Computed values

At the rev-vdW-DF2 level, one hafnium atom incorporated on the niobium sublattice of NbSi2 at 0.7 Å below the silicon-terminated (10-12) face shows a distance from Hf to the nearest Nb of 3.24 Å.